CsCaHfF7 [Pbcm] was studied in r2SCAN, where its ΔHf equals -3.97 eV atom⁻¹.

GaAs with Be impurities at 10^19 cm⁻³, grown at 600 °C under conditions corresponding to 0.5 on a scale from anion-poor (0) to anion-rich (1) was studied in our DFT code (r2SCAN) (remark: an upper limit), where its log₁₀ of the charge carried by compensating defects in e per cm³ equals 12.

Within r2SCAN, trigonal CoNi2Ga3 [#164] is found to have a net spin moment of 0.00 μB per atom.

tetragonal MgAu2S2 [#92] was studied in HSE06, where its calculated band gap equals 2.74 eV.

Within r2SCAN, SrAgSF [Ibca] is found to have a volume of 19.2 Å³ per atom.

the hexagonal lanthanum disilicide (11-20) surface [#191] was studied in PBE, where its surface formation energy equals 0.70 J/m².

orthorhombic LiCu2I3 [#44] was studied in r2SCAN+rVV10, where its calculated band gap equals 2.27 eV.

Ir3Ru/Ru(0001) at −1.2% strain, 85 °C, 10000 Pa was studied in RPBE, where its lowest ΔE for place exchange with the second layer equals 0.27 eV and its activation barrier for the O + H reaction equals 1.08 eV.

the cubic Rh3In3Sn4 (110) surface [#229] was studied in r2SCAN, where its work function φ equals 4.27 eV.

Within r2SCAN+D4, CdSb2O4 [C2/m] is found to have a ΔHf of -1.41 eV atom⁻¹.

Within r2SCAN, tetragonal BaHf2Pd2 [#139] (no spin) is found to have a volume of 22.7 Å³ per atom.

cubic AcIr3B [#221] was studied in r2SCAN+rVV10, where its mass per unit volume equals 16.58 g/cm3, its atomisation energy per atom equals 6.95 eV atom⁻¹ and its electronic DOS g(EF) equals 0.57 per eV per atom.

threefold vacancy beside Ti and Sc in HfO2 at Δμ(O) = −4.15 eV was studied in VASP (PBEsol, Makov-Payne), where its thermal ionization energy of the first trapped electron equals 1.17 eV, its first-electron lattice relaxation energy E_rel equals 0.907 eV and its binding energy (BE) equals 1.42 eV.

4H-SiC with aluminum doping of 10^20.2 cm⁻³ for a growth temperature of 2000 °C and an anion share of 1 was studied in HSE06 with charged-cell correction, where its acceptor energy level equals 0.213 eV.

LaCoNi2 [R-3m] was studied in r2SCAN, where its mass per unit volume equals 8.58 g/cm3, its decomposition energy ΔEd (compound minus competing phases) equals 86 meV/atom, its atomisation energy per atom equals 4.61 eV atom⁻¹ and its electronic DOS g(EF) equals 0.79 per eV per atom.

tetragonal TiGeSe [#129] was studied in r2SCAN+rVV10, where its ΔHf equals -0.90 eV atom⁻¹.